DFT results

Compound, Space group, System, Functional, E_CBM − E_peak for the first F K-edge XANES peak (BSE) [eV], Linear dichroism in F K-edge XAS [Mb]
Li2CaHfF8, I-4, "element: F, site: F2", BSE on r2SCAN, 3.8, 0.75